Computed values

| Formula | Space group | System | Functional | Remark | Result |
|---|---|---|---|---|---|
| gaseous WF5(NiPr2)⁻ | - | doublet, anion of: (diisopropylamido)pentafluorotungsten | ωB97X-D3(BJ) | - | widest angle at tungsten between W–F and W–N bonds 177 degrees |
| GaAs(110), with one OH on each top Ga and one H on each top As | - | C atom (in C3H9Si; bonded to 3 H and Si; one of 3 alike) of the adsorbed product of the step O-H* + SiMe3(NMe2) → O-SiMe3* + HNMe2, coverage 0.74 per nm² | r²SCAN ΔSCF on r²SCAN+rVV10 geometries | not checked against measurements; the surface is metastable, as it has a lower form; the product may have lower forms | C 1s XPS binding energy shift due to initial-state effects, relative to C attached to 3 H and Si in N-(trimethylsilyl)dimethylamine (TMSDMA) vapor 0.12 eV |
| O vacancy with added NH near the a-SiO2/a-InGaZnO4 interface | - | d_int = 2.2 Å (in a-InGaZnO4, from interface #1) | HSE06 | one site in one model; the passivant doesn't stay bonded at the defect; the defect moves or rebonds away from this site | net spin moment, q = +3 1 Bohr magnetons; largest Hirshfeld-projected spin on any one atom, an N atom, charge state +3 0.60 Bohr magnetons |
| SiH2(NHtBu)2 adsorbed on bare Cu2O(111) | - | coverage 0.81 per nm², reacted: split into SiC8H21N2 (on Cu and O) and OH (with O from the surface, unbound), 1 Si-H bond opened | rev-vdW-DF2//r²SCAN+rVV10 | not checked against measurements; other products may be lower | energy of reactive adsorption from the gas phase, negative for exothermic adsorption -2.67 eV |
| CH3N(C)CH2CN(CH)CH3(a) → CH3N(C)CH2CNCH3(a) + CH(a) on the cobalt (0001) surface | - | - | harmonic transition-state theory on RPBE//rev-vdW-DF2 | - | log10 k_fwd (s⁻¹) at 200 °C 7.7; log10 k_fwd (s⁻¹) at 300 °C 8.7; log10 k_fwd (s⁻¹) at 400 °C 9.4; log10 of the reverse rate constant in s⁻¹ at 300 °C, per site at unit coverages -1.2 |
| diamond-cubic germanium | Fd-3m | substitutional chromium, RTA at 300 K, 1×10^20 uncharged defects per cm³, each with 2 unpaired electrons | r²SCAN + T-matrix and Boltzmann transport | this method missed its lab check; leaves out scattering by the defect's spin or reorientation | phonon frequency at 50% thermal conductivity accumulation 1.1 THz; MFP below which phonons contribute 50% of the lattice thermal conductivity 480 nm |
| tungsten | Im-3m | randomly distributed substitutional Rh on W sites, 3.0 for every 100 atomic sites of the perfect crystal | PBEsol | - | g(E_F), electronic density of states per atom at the Fermi level 0.57 states/(eV atom) |
| CHNH2* → CHNH* + H* over the clean Al-terminated D023-ZrAl3(110) surface | - | - | optB88-vdW//rev-vdW-DF2 | not checked against measurements | reaction energy at infinite separation of the adsorbed species -0.59 eV |
| monolayer WS2 on a polar monolayer of α-In2Se3 | - | √7×√7 on 2×2 cells, rotated by 19°, the polar layer strained to fit, the polar layer's dipole towards WS2, which lies on its fourfold side | optB86b-vdW | not checked against measurements | conduction band offset of WS2 relative to the polar layer 0.704 eV; WS2 CBM referenced to the vacuum level on the polar-layer side -5.111 eV |
| reaction Si2Cl6* → 2 SiCl3* on Ni/Si-terminated NiSi(111) precovered with 0.6 iPr-dad per nm² | - | 1.54 nm² cell, iPr-dad: 1,4-diisopropyl-1,4-diazabutadiene | rev-vdW-DF2 | this method missed its lab check on clean surfaces' barriers; only an estimate, as no saddle converged; the clean surface's cell may differ in width; the clean surface's value is doubtful | ΔE_TS relative to the clean surface (gas-phase reference for both) -0.41 eV |
| pristine (100) facet of Cu | - | ordered monolayer of the thiol C11H25NS (R-SH → RS* + ½ H2, R = 11-aminoundecyl), areal density 5.26 nm⁻², 2-molecule supercell | optB88-vdW on rev-vdW-DF2 geometries | not checked against measurements; noisy by about 0.05 eV | work function Φ of the uncoated substrate 4.85 eV |
| ordered Ga0.875Al0.125As | F-43m | interstitial tungsten atom, alloy with an ordered atomic arrangement | HSE06 | a lower state may be missing; this method missed its lab check on levels | photoluminescence linewidth at 300 K for recombination of a valence-band hole with the defect in charge state 0 0.22 eV |